{"compound": "ZnO", "system": "complex of a vacant O site and substitutional Ga on the Zn site (Va_O–Ga_Zn), spin state with total moment 0 μB for defect charge +3 and 1 μB for defect charge +2, metastable form of the defect at charge +2", "method": "DD-r2SCAN", "remark": "one charge is never the lowest (negative U); the pair isn't bound at some charges", "mass-weighted atomic displacement between the relaxed +3 and +2 charge states [amu^½ Å]": 5.91, "ΔR_max between charge states +3 and +2 [Å]": 0.40}
{"compound": "zinc blende Si0.5Ge0.5", "system": "complex of a H interstitial and substitutional Ga on the Si site (H_i–Ga_Si), alloy with ordered site occupancy, spin-only moment 1 μ_B at charge state -1, 0 μ_B at charge state -2, higher-energy metastable configuration at charge state -1", "method": "HISS", "remark": "one charge is never the lowest (negative U); the pair isn't bound at some charges", "mass-weighted atomic displacement between the relaxed -1 and -2 charge states [amu^½ Å]": 2.27, "ΔR_max between charge states -1 and -2 [Å]": 0.22}
{"compound": "sapphire (Al2O3)", "system": "Fe interstitial (Fe_i), spin-polarized, total moment 2 μB at charge state +4 and 1 μB at charge state +3", "method": "DD-r2SCAN", "remark": "an unsure charge correction", "mass-weighted atomic displacement between the relaxed +4 and +3 charge states [amu^½ Å]": 1.02, "ΔR_max between charge states +4 and +3 [Å]": 0.06}
{"compound": "Hf-site In near the a-HfO2/a-In3GaZn2O8 interface", "system": "within a-HfO2, 0.7 Å beyond interface 2, first shell of 8 O", "method": "HSE06", "remark": "one site in one model; includes a wider rearrangement of the stack; involves a charge at which the stack's own anions bond to each other; this method missed its lab check; includes rebonding", "ΔQ between the relaxed geometries of charge states +1 and -1 [amu^½ Å]": 18.0}
{"compound": "alpha-quartz SiO2", "system": "complex of a vacant Si site and substitutional P on the Si site (Va_Si–P_Si), spin-polarized, total moment 2 μB at charge state +1 and 1 μB at charge state 0", "method": "HSE06", "mass-weighted atomic displacement between the relaxed +1 and 0 charge states [amu^½ Å]": 8.23, "ΔR_max between charge states +1 and 0 [Å]": 1.20}
{"compound": "interstitial O near the Si(001)/Si2N2O interface", "system": "distance to interface 2 = 2.6 Å, in a-Si2N2O, CN(Si) = 3 at q = 0, CN(Si) = 3 at q = -2", "method": "HSE06", "remark": "one site in one model; one charge is only metastable; this method missed its lab check; includes rebonding", "ΔQ between the relaxed geometries of charge states 0 and -2 [amu^½ Å]": 12.7}
{"compound": "beta-Si3N4", "system": "complex of a vacant N site and substitutional Ti on the Si site (Va_N–Ti_Si), N site, CN = 3 (Si), d_avg = 1.73 Å, M = 0 μB (q = -1), 1 μB (q = -2), metastable at q = -2", "method": "HSE06", "mass-weighted atomic displacement between the relaxed -1 and -2 charge states [amu^½ Å]": 1.01, "ΔR_max between charge states -1 and -2 [Å]": 0.10}
{"compound": "4H-SiC", "space_group": "P63mc", "system": "Al on C's site, on the quasi-cubic site of C, net spin 2 μB at charge +3 and 1 μB at charge +2", "method": "r2SCAN", "remark": "the spin is unsure; the same atoms are lower as another defect", "mass-weighted atomic displacement between the relaxed +3 and +2 charge states [amu^½ Å]": 1.11, "ΔR_max between charge states +3 and +2 [Å]": 0.14}
{"compound": "baddeleyite-type HfO2", "system": "W interstitial (W_i), spin-polarized, total moment 0 μB at charge state +2 and 1 μB at charge state +1", "method": "DD-r2SCAN", "mass-weighted atomic displacement between the relaxed +2 and +1 charge states [amu^½ Å]": 6.47, "ΔR_max between charge states +2 and +1 [Å]": 0.36}
{"compound": "Cu2O", "space_group": "Pn-3m", "system": "vacancy of Cu, net spin 1 μB at charge 0 and 0 μB at charge -1, in a metastable form at charge 0", "method": "HISS", "mass-weighted atomic displacement between the relaxed 0 and -1 charge states [amu^½ Å]": 1.80, "ΔR_max between charge states 0 and -1 [Å]": 0.11}
{"compound": "zinc-blende GaAs", "space_group": "F-43m", "system": "interstitial N, net spin 0 μB at charge +1 and 1 μB at charge 0, in a metastable form at charge +1", "method": "DD-r2SCAN", "remark": "one charge would lose its carrier to a band", "mass-weighted atomic displacement between the relaxed +1 and 0 charge states [amu^½ Å]": 1.13, "ΔR_max between charge states +1 and 0 [Å]": 0.04}
{"compound": "monoclinic InGaZnO4", "space_group": "P2/m", "system": "complex of a F interstitial and substitutional Al on the Ga site (F_i–Al_Ga), cation-ordered cell, M = 3 μB at charge +2, M = 2 μB at charge +1", "method": "HISS", "remark": "the same atoms are lower as another defect", "mass-weighted atomic displacement between the relaxed +2 and +1 charge states [amu^½ Å]": 3.93, "ΔR_max between charge states +2 and +1 [Å]": 0.31}
{"compound": "bixbyite In2O3", "space_group": "Ia-3", "system": "Sn on In's site next to a vacancy of O, on the In site with 6 O neighbours at a mean 2.19 Å, net spin 1 μB at charge +2 and 0 μB at charge +1", "method": "HISS", "remark": "one charge is never the lowest (negative U); the pair isn't bound at some charges", "mass-weighted atomic displacement between the relaxed +2 and +1 charge states [amu^½ Å]": 3.31, "ΔR_max between charge states +2 and +1 [Å]": 0.23}
{"compound": "rhombohedral LaAlO3", "system": "substitutional Mn on the Al site (Mn_Al), spin-polarized, total moment 4 μB at charge state 0 and 5 μB at charge state -1", "method": "r2SCAN", "mass-weighted atomic displacement between the relaxed 0 and -1 charge states [amu^½ Å]": 2.75, "ΔR_max between charge states 0 and -1 [Å]": 0.16}
{"compound": "monoclinic ZrO2", "space_group": "P2_1/c", "system": "substitutional N on the O site (N_O), O site, CN = 3 (Zr), d_avg = 2.09 Å, M = 1 μB (q = +2), 0 μB (q = +1), metastable at q = +1", "method": "HSE06", "remark": "it has rearranged away from the named sites; one charge is never the lowest (negative U)", "mass-weighted atomic displacement between the relaxed +2 and +1 charge states [amu^½ Å]": 4.18, "ΔR_max between charge states +2 and +1 [Å]": 0.50}
{"compound": "MgO", "space_group": "Fm-3m", "system": "C on O's site, net spin 2 μB at charge 0 and 1 μB at charge -1", "method": "HSE06", "mass-weighted atomic displacement between the relaxed 0 and -1 charge states [amu^½ Å]": 1.39, "ΔR_max between charge states 0 and -1 [Å]": 0.10}
{"compound": "anatase TiO2", "space_group": "I41/amd", "system": "Mn on Ti's site, net spin 4 μB at charge -1 and 5 μB at charge -2", "method": "HISS", "mass-weighted atomic displacement between the relaxed -1 and -2 charge states [amu^½ Å]": 2.41, "ΔR_max between charge states -1 and -2 [Å]": 0.31}
{"compound": "CuAu-I ordered InGaAs2", "space_group": "P-4m2", "system": "Pd on Ga's site, net spin 1 μB at charge 0 and 0 μB at charge -1", "method": "DD-r2SCAN", "mass-weighted atomic displacement between the relaxed 0 and -1 charge states [amu^½ Å]": 3.83, "ΔR_max between charge states 0 and -1 [Å]": 0.23}
{"compound": "Si", "system": "complex of a Na interstitial and a substitutional Zn dopant (Na_i–Zn_Si), spin-polarized, total moment 1 μB at charge state 0 and 0 μB at charge state -1", "method": "DD-r2SCAN", "mass-weighted atomic displacement between the relaxed 0 and -1 charge states [amu^½ Å]": 1.65, "ΔR_max between charge states 0 and -1 [Å]": 0.16}
{"compound": "GaN", "system": "complex of a vacant Ga site and substitutional Ca on the Ga site (Va_Ga–Ca_Ga), spin state with total moment 1 μB for defect charge -1 and 2 μB for defect charge -2, metastable form of the defect at charge -1", "method": "HISS", "remark": "may be a broken-symmetry spin state; one charge is never the lowest (negative U); the pair isn't bound at some charges", "mass-weighted atomic displacement between the relaxed -1 and -2 charge states [amu^½ Å]": 1.86, "ΔR_max between charge states -1 and -2 [Å]": 0.13}
{"compound": "cubic BN", "space_group": "F-43m", "system": "substitutional Co on the B site (Co_B), spin-polarized, total moment 1 μB at charge state +1 and 2 μB at charge state 0", "method": "HISS", "mass-weighted atomic displacement between the relaxed +1 and 0 charge states [amu^½ Å]": 0.77, "ΔR_max between charge states +1 and 0 [Å]": 0.10}
{"compound": "near-interfacial H_i defect in the a-Al2O3/single-layer WSe2 heterostructure", "system": "ML WSe2, d = 0.4 Å from interface 2, coordinated by 1 O for q = +1 and by 1 Al for q = -1", "method": "HSE06+D3(BJ)", "remark": "one site in one model; includes a wider rearrangement of the stack; not converged with the cell's size; its depth differs with its charge; this method missed its lab check; includes rebonding", "ΔQ between the relaxed geometries of charge states +1 and -1 [amu^½ Å]": 12.3}
{"compound": "ZnSe", "system": "substitutional As on the Se site (As_Se), spin-polarized, total moment 0 μB at charge state +1 and 1 μB at charge state 0", "method": "HISS", "mass-weighted atomic displacement between the relaxed +1 and 0 charge states [amu^½ Å]": 12.78, "ΔR_max between charge states +1 and 0 [Å]": 0.80}
{"compound": "Hf-site In near the a-HfO2/a-In2O3 interface", "system": "within a-HfO2, 0.4 Å beyond interface 1, first shell of 6 O", "method": "HSE06", "remark": "one site in one model; a metastable level; involves a charge at which the stack's own anions bond to each other; this method missed its lab check; includes rebonding", "ΔQ between the relaxed geometries of charge states +1 and 0 [amu^½ Å]": 13.5}